DFT results

Within r²SCAN+rVV10, melt-quenched amorphous Si0.63C0.28O0.09 (2.216 g/cm3) (remark: a learned potential made the glass) is found to have an E-modulus of 123 GPa, an average nearest-neighbor bond length of 2.048 Å, a ΔE_form of -0.0794 eV/atom and a pressure (p) of -6.0 GPa.
Within r2SCAN, melt-quenched amorphous silicon oxynitride (SiO0.545N0.97) (remark: a learned potential made the glass) is found to have a static relative permittivity of 7.00.
Within r2SCAN, melt-quenched amorphous silicon-nitrogen (58 at.% Si and 42 at.% N, 2.828 g/cm3) (remark: a learned potential made the glass) is found to have a static relative permittivity of 13.6.
melt-quenched amorphous AlScOx (Al:Sc = 74:26) was studied in r2SCAN (remark: a learned potential made the glass), where its energy of formation per atom equals -3.271 eV/atom.
Within r²SCAN with HSE06's shift, melt-quenched amorphous Zn0.74Mg0.15Ge0.11Ox (remark: a learned potential made the glass) is found to have a n(633 nm) of 1.938.
melt-quenched amorphous La0.64Hf0.36Ox was studied in r2SCAN (remark: a learned potential made the glass), where its static relative permittivity equals 24.2.
a-Ni0.5B0.34W0.1Ta0.06 was studied in r2SCAN (remark: a learned potential made the glass), where its mass density ρm equals 10.42 g/cm^3, its mean coordination number equals 11.4, its average nearest-neighbor bond length equals 2.394 Å and its ΔE_form equals -0.149 eV/atom.
amorphous Si53B39La8 oxynitride with 45% N was studied in r²SCAN with HSE06's shift (remark: a learned potential made the glass), where its n(633 nm) equals 1.748.
melt-quenched amorphous Zn0.4B0.24Ge0.18Si0.18Ox was studied in r²SCAN+rVV10 (remark: a learned potential made the glass), where its mass density ρm equals 3.840 g/cm^3, its E-modulus equals 74.3 GPa, its avg. CN of cations equals 3.97, its average nearest-neighbor bond length equals 1.768 Å and its ΔE_form equals -2.14 eV/atom.
amorphous As50In11Te39 was studied in r²SCAN+rVV10 (remark: a learned potential made the glass), where its mass density ρm equals 5.419 g/cm^3, its E-modulus equals 24.7 GPa, its mean coordination number equals 2.89, its average nearest-neighbor bond length equals 2.664 Å and its ΔE_form equals 0.00657 eV/atom.
Within r²SCAN+rVV10, melt-quenched amorphous BNH (atomic ratio B:N:H = 35:35:30, 2.895 g/cm3) (remark: a learned potential made the glass) is found to have an E-modulus of 465 GPa, a mean coordination number of 3.81, an average nearest-neighbor bond length of 1.525 Å, a ΔE_form of -0.537 eV/atom and a pressure (p) of 33 GPa.
Within r²SCAN with HSE06's shift, melt-quenched amorphous Se0.49Ge0.25In0.2As0.06 (remark: a learned potential made the glass; this method failed a lab check: Tauc gap, between like materials) is found to have a calculated Tauc gap of 0.959 eV.